Computed values

Formula & Space group & System & Functional & Calculated band gap [eV] \\
\hline
CoNiAl & Cm & -1% biaxial strain in the (001) plane & PBE & 0.00 \\